DFT results

Formula, Space group, Case, Method, Remark, Result
Al7ScN8, #8, "silicon interstitial, ordered phase of the alloy", r2SCAN with HSE06 band edges, a lower state may be missing; the guest may have taken a host atom's site; a further charge may be stable, "maximum stable charge state, q_max 4 e"
cobalt, #194, "stretched along [0001] with all other stress components relaxed to a constant 4 GPa hydrostatic pressure, stress and strain in excess of their hydrostatic values", GGA-PBEsol, past the first instability in PBEsol, ΔV/V_0 at 12.5% tensile strain 8.0 %; ΔV/V_0 at 15% tensile strain 9.9 %; ΔV/V_0 at 17.5% tensile strain 11.6 %; ΔV/V_0 at 20% tensile strain 13.4 %; ΔV/V_0 at 22.5% tensile strain 15.1 %; ΔV/V_0 at 25% tensile strain 17.1 %
Ge(111) whose top-layer Ge atoms each carry one H, -, "etch step (*Ge)3Ge(OCH3) + HCl(g) → (*Ge)2GeCl(OCH3) + *GeH (HCl breaking the Ge-Ge back bond), lateral cell area of 1.25 nm²", transition-state theory on HSE06-D3(BJ)//r2SCAN+rVV10, r2SCAN+rVV10 missed its lab check on barriers, "log10 of the reaction rate per free site (s⁻¹) from the gas at 1 Torr and 25 °C -23.6; log10 of the reaction rate per free site (s⁻¹) from the gas at 1 Torr and 250 °C -12.2; log10 of the reaction rate per free site (s⁻¹) from the gas at 1 Torr and 600 °C -6.0; log10 of the unimolecular rate constant in s⁻¹ at 25 °C, adsorbed state to transition state -21.4; log10 of the unimolecular rate constant in s⁻¹ at 250 °C, adsorbed state to transition state -6.8; log10 of the unimolecular rate constant in s⁻¹ at 600 °C, adsorbed state to transition state 1.0"
"amorphous multicomponent oxide with In, Ga and Zn cations in a mole ratio of 1:2:1", -, "Ga atom (with a share of the trapped electrons; neighbours O at 1.84, 1.89 and 1.91 Å; nearest metal In at 2.85 Å; 1.7 Å from the defect) at an O vacancy (charge 0; the missing O was bonded to 1 In, 1 Ga and 1 Zn; nearest metals Ga at 1.7 Å, In at 1.8 Å, Zn at 1.9 Å, Ga at 3.7 Å and In at 4.0 Å)", r²SCAN, a learned potential made the glass, n_s(defect) − n_s(no defect) within the same atom's sphere 0.05